Simulation summary

When In_Si near the a-SiO2/a-InGaZnO4 interface (site in the amorphous SiO2 film, 1.4 Å off interface 1, CN = 4 (O)) is calculated with HISS (remark: one site in one model; the same calculation in HSE06 missed its lab check), the E(+1/0) − EV, with EV of amorphous InGaZnO4 is 0.71 eV and the E(0/-1) − EV, with EV of amorphous InGaZnO4 is 0.99 eV.
We ran HISS on germanium on the gallium site with added hydrogen near the interface of a-HfO2 on a-InGaZnO4 (2.9 Å from interface 1 on the amorphous InGaZnO4 side) (remark: one site in one model; the glass itself may hold the carrier; includes a wider rearrangement of the stack; the same calculation in HSE06 missed its lab check) and found that its E(+2/0) − EV, with EV of amorphous InGaZnO4 is 3.47 eV.
When V_O with added N near the a-Al2O3/a-InGaZnO4 interface (2.5 Å from interface 2 on the amorphous InGaZnO4 side) is calculated with TASK (remark: one site in one model; a metastable level in HSE06; the defect moves or rebonds away from this site; a nearby site is lower; a lower state of another sort isn't counted; includes a wider rearrangement of the stack; an unsure charge correction; the same calculation in HSE06 missed its lab check), the E(+4/+3) − EV, with EV of amorphous InGaZnO4 is 1.13 eV.